DFT results

A substitutional rhodium impurity at the hafnium site (Rh<sub>Hf</sub>) in monoclinic hafnium(IV) oxide in P2<sub>1</sub>/c (charge +1, spin 1, about C1 symmetry, nucleus: O with 1 Rh at 1.90 Å and 2 Hf at 2.09 to 2.17 Å, 1.9 Å from the atom with the most spin) was studied in r2SCAN on HSE06 geometries (remark: in a test radical the isotropic part was over 25% off the all-electron value), where its isotropic part of the ¹⁷O hyperfine tensor equals -9.79 MHz and its anisotropic ¹⁷O hyperfine coupling constant b (A∥ = a + 2b) equals -11.8 MHz. A substitutional platinum impurity at the zirconium site (Pt<sub>Zr</sub>) in m-zirconium(IV) oxide (charge -1, spin 1/2, about C1 symmetry, nucleus: O with 1 Pt at 2.12 Å and 3 Zr at 2.16 to 2.31 Å, 2.12 Å from the atom with the most spin) was studied in r2SCAN on HSE06 geometries (remark: this charge is never the stable one; in a test radical the isotropic part was over 25% off the all-electron value), where its isotropic part of the ¹⁷O hyperfine tensor equals -7.96 MHz and its anisotropic ¹⁷O hyperfine coupling constant b (A∥ = a + 2b) equals -2.28 MHz. A substitutional hafnium impurity at the aluminum site adjacent to a substitutional nitrogen impurity at the oxygen site (Hf<sub>Al</sub>–N<sub>O</sub>) in alpha-aluminum(III) oxide (charge +1, spin 1/2, about C1 symmetry, nucleus: O with 3 Al at 1.85 to 2.02 Å and 1 Hf at 1.97 Å, 4.06 Å from the atom with the most spin) was studied in HSE06, where its isotropic part of the ¹⁷O hyperfine tensor equals -4.83 MHz, its anisotropic ¹⁷O hyperfine coupling constant b (A∥ = a + 2b) equals -2.94 MHz, its ¹⁷O quadrupole coupling constant equals 2.19 MHz, its EFG asymmetry parameter η equals 0.87, its local spin population from Voronoi analysis equals 0.015 electrons and its atomic s spin population ρ<sub>s</sub> (PAW sphere) equals 0.001 electrons.